Calculated properties

According to DFT-PBEsol, randomly distributed substitutional I on Cu sites in Cu (space group Fm-3m) (2.9 for every 100 atomic sites of the perfect crystal) has a shortest distance from I to the nearest I of 3.09 Å, a shortest distance from I to the nearest Cu of 2.46 Å and a shortest distance from Cu to the nearest Cu of 2.30 Å.